Task: estimate the r²SCAN+D3(BJ)-ATM result for orthorhombic Al4O10SnTi in Amm2, No. 38.
Answer: calculated lowest direct bandgap 3.861 eV

Q: What does evGW0@r²SCAN give for kesterite Ag2SnTe4Zn (+1.5% (001) biaxial strain)?
A: The calculated lowest direct bandgap is 0.787 eV.

Task: estimate the vdW-DF-cx result for rhombohedral Cd6PbTe7 in R3m, No. 160.
Answer: calculated lowest direct bandgap 0.783 eV

Task: estimate the GGA-PBEsol result for scheelite-type barium tungstate (relaxed from C2/c).
Answer: calculated lowest direct bandgap 4.652 eV

Task: estimate the HSEsol result for Mg4Bi2O in I4/mmm.
Answer: calculated lowest direct bandgap 1.110 eV and mh* (harmonic average over directions) 0.257 mₑ

Task: estimate the HSE result for 2H-WTe2 in P63/mmc.
Answer: calculated lowest direct bandgap 1.358 eV

Task: estimate the RS-DDH result for cubic thoria in Fm-3m, No. 225 (uniaxial [111] strain of -2.25%, laterally clamped).
Answer: calculated lowest direct bandgap 6.689 eV
Measurements on unstrained ThO2 (Fm-3m) find a band gap of 5.75 eV.

Task: estimate the CAM-B3LYP result for rhombohedral germanium monohydride in R-3m, No. 166 (keeping the SiH lattice).
Answer: calculated lowest direct bandgap 5.103 eV

Q: What does GW (G0W0@HSE06) give for BSi2As in I-42d (-0.75% biaxial strain in the (001) plane) (remark: doubtful)?
A: The calculated lowest direct bandgap is 0.765 eV.

Task: estimate the HSE result for stannite Cu2GeHgS4 in I-42m, No. 121.
Answer: calculated lowest direct bandgap 1.185 eV
In experiments on Cu2GeHgS4 (high-temperature orthorhombic, Pmn21), the band gap is 1.6 eV.

Q: What does GGA-PBEsol give for orthorhombic Cd2HgMg2Se5 in Imm2, No. 44?
A: The calculated lowest direct bandgap is 0.902 eV.

Q: What does HISS give for rhombohedral Cs3CuRb2Sb2 in R-3m, No. 166 (under +1.5% shear between [0001] and [11-20])?
A: The calculated lowest direct bandgap is 2.101 eV.

Q: What does TASK give for trigonal AgH6KRbRh in P3m1, No. 156?
A: The calculated lowest direct bandgap is 3.412 eV.

Q: What does evGW0@r²SCAN give for LiIrS2 in P-3m1?
A: The calculated lowest direct bandgap is 2.197 eV.

Task: estimate the r²SCANh result for cubic indium nitride in F-43m, No. 216 (under 7.5 GPa pressure).
Answer: calculated lowest direct bandgap 0.637 eV
Experiment gives InN (zincblende, F-43m) at ambient pressure a band gap of 0.61 eV (direct).

Task: estimate the PBEsol0+SOC result for monoclinic Cd2Hg3STe4 in Cm, No. 8 (uniaxial strain ∥ [010]: -2.4%).
Answer: calculated lowest direct bandgap 0.674 eV, strain energy 2.889 meV/atom and σ (uniaxial, tension positive) -1.245 GPa

Q: What does HSE give for chalcopyrite zinc germanium phosphide in I-42d, No. 122 (+1.2% (001) biaxial strain)?
A: The calculated lowest direct bandgap is 1.918 eV.
Experiment gives unstrained ZnGeP2 (chalcopyrite, I-42d) a smallest direct gap of 2.37 eV (298 K).

Q: What does HSE12s give for tetragonal AgIn2PSe2 in I-4m2, No. 119?
A: The calculated lowest direct bandgap is 0.971 eV.

Q: What does HSE give for orthorhombic ordered In0.25Al0.75Sb in Pmm2, No. 25 (uniaxial strain ∥ [100]: +0.8%)?
A: The calculated lowest direct bandgap is 1.589 eV.

Q: What does HISS+SOC give for MgZn3S3Te in P3m1?
A: The calculated lowest direct bandgap is 1.065 eV.

Q: What does TASK give for rhombohedral IrRbS2 in R3m, No. 160 (keeping the CsIrS2 lattice)?
A: The calculated lowest direct bandgap is 2.019 eV.

Task: estimate the DD-r²SCANH+SOC result for rhombohedral lutetium(III) selenide in R-3c, No. 167.
Answer: calculated lowest direct bandgap 3.386 eV

Task: estimate the B3LYP result for monoclinic AlB2Ga2Sb5 in Cm, No. 8.
Answer: calculated lowest direct bandgap 1.209 eV

Q: What does evGW0@r²SCAN give for Y2Ge2O7 in C2/m?
A: The calculated lowest direct bandgap is 6.811 eV.